DFT results

When ZrO2 in the tetragonal P42/nmc structure with In replacing 6.25% of the cations, charge-balanced by vacancies on 1.56% of the O sites (-2% biaxial strain relative to the polar phase's (001) plane, lowest-energy orientation for this phase, one Zr30In2O63 SQS cell) is calculated with DFT (LDA) (remark: not checked against measurements), the shortest lattice parameter of the pseudocubic cell is 4.924 Å, the length of the middle pseudocubic axis is 5.071 Å and the largest of the three pseudocubic cell lengths is 5.108 Å.
We ran DFT (r2SCAN) on tetragonal (P42/nmc) ZrO2 with Cd on 9.38% of the cation sites and compensating vacancies on 4.69% of the O sites (stress-free, one quasi-random Zr29Cd3O61 cell) (remark: not checked against measurements; the tetragonal cell is distorted, and is tetragonal only on average) and found that its shortest lattice parameter of the pseudocubic cell is 5.110 Å, its length of the middle pseudocubic axis is 5.142 Å and its largest of the three pseudocubic cell lengths is 5.156 Å.
We ran DFT (r2SCAN) on tetragonal (P42/nmc) Hf0.5Zr0.5O2 with Ge on 6.25% of the cation sites and uncompensated vacancies on 3.12% of the O sites (stress-free, one quasi-random Hf15Zr15Ge2O62 cell) (remark: not checked against measurements; the tetragonal cell has distorted in this method) and found that its shortest lattice parameter of the pseudocubic cell is 5.081 Å, its length of the middle pseudocubic axis is 5.095 Å and its largest of the three pseudocubic cell lengths is 5.221 Å.
When monoclinic (P21/c) HfO2 with Y on 6.25% of the cation sites and compensating vacancies on 1.56% of the O sites, with the dopants filling adjacent cation planes in turn, normal to the polar phase's b axis (stress-free, Hf30Y2O63 cell) is calculated with DFT (r2SCAN), the shortest lattice parameter of the pseudocubic cell is 5.137 Å, the length of the middle pseudocubic axis is 5.195 Å and the largest of the three pseudocubic cell lengths is 5.310 Å.
When Pbca-phase ZrO2:Sn (Sn on 6.25% of cation sites) containing uncompensated vacancies on 1.56% of O sites (σ = 0, single SQS configuration, Zr30Sn2O63) is calculated with DFT (PBEsol) (remark: not checked against measurements), the shortest lattice parameter of the pseudocubic cell is 5.014 Å, the length of the middle pseudocubic axis is 5.085 Å and the largest of the three pseudocubic cell lengths is 5.254 Å.
We ran DFT (r2SCAN) on Mg-doped antipolar orthorhombic Pbca HfO2 with 6.25% Mg on the cation sites and 3.12% charge-compensating O vacancies on the O sites (σ = 0, single SQS configuration, Hf30Mg2O62) (remark: not checked against measurements) and found that its shortest lattice parameter of the pseudocubic cell is 5.011 Å, its length of the middle pseudocubic axis is 5.074 Å and its largest of the three pseudocubic cell lengths is 5.204 Å.
We ran r2SCAN+rVV10 on Ba-doped polar orthorhombic ZrO2 (Pca2₁) with Ba on 3.12% of cation sites and charge-compensating vacancies on 1.56% of O sites (0% biaxial strain relative to the polar phase's (001) plane, lowest-energy orientation for this phase, one Zr31BaO63 SQS cell) (remark: not checked against measurements) and found that its shortest lattice parameter of the pseudocubic cell is 5.062 Å, its length of the middle pseudocubic axis is 5.110 Å and its largest of the three pseudocubic cell lengths is 5.291 Å.
When HfO2 in the tetragonal P42/nmc structure with Al replacing 6.25% of the cations, charge-balanced by vacancies on 1.56% of the O sites (+1% biaxial strain relative to the polar phase's (111) plane, lowest-energy orientation for this phase, one Hf30Al2O63 SQS cell) is calculated with r2SCAN+rVV10 (remark: not checked against measurements; the tetragonal cell is distorted, and is tetragonal only on average), the shortest lattice parameter of the pseudocubic cell is 5.050 Å, the length of the middle pseudocubic axis is 5.062 Å and the largest of the three pseudocubic cell lengths is 5.215 Å.
When the P21/c monoclinic phase of ZrO2 with La dopants on 6.25% of cation sites and V co-dopants on 6.25% (σ = 0, single SQS configuration, Zr28La2V2O64) is calculated with DFT (PBEsol) (remark: not checked against measurements), the shortest lattice parameter of the pseudocubic cell is 5.146 Å, the length of the middle pseudocubic axis is 5.199 Å and the largest of the three pseudocubic cell lengths is 5.375 Å.
We ran r2SCAN+rVV10 on non-polar Pbcn-phase Hf0.5Zr0.5O2:Ge (3.12% cation-site substitution) with uncompensated vacancies on 1.56% of the O sites (σ = 0, single SQS configuration, Zr16Hf15GeO63) (remark: not checked against measurements) and found that its shortest lattice parameter of the pseudocubic cell is 4.961 Å, its length of the middle pseudocubic axis is 5.202 Å and its largest of the three pseudocubic cell lengths is 5.665 Å.
We ran DFT (PBEsol) on antipolar orthorhombic (Pbca) Hf0.5Zr0.5O2 with Y on 6.25% of the cation sites and F on 3.12% of the anion sites (stress-free, one quasi-random Hf15Zr15Y2O62F2 cell) (remark: not checked against measurements) and found that its shortest lattice parameter of the pseudocubic cell is 5.025 Å, its length of the middle pseudocubic axis is 5.084 Å and its largest of the three pseudocubic cell lengths is 5.249 Å.
When non-polar orthorhombic (Pbcn) Hf0.5Zr0.5O2 with Al on 3.12% of the cation sites and F on 1.56% of the anion sites (stress-free, one quasi-random Zr16Hf15AlO63F cell) is calculated with DFT (r2SCAN) (remark: not checked against measurements), the shortest lattice parameter of the pseudocubic cell is 4.936 Å, the length of the middle pseudocubic axis is 5.212 Å and the largest of the three pseudocubic cell lengths is 5.715 Å.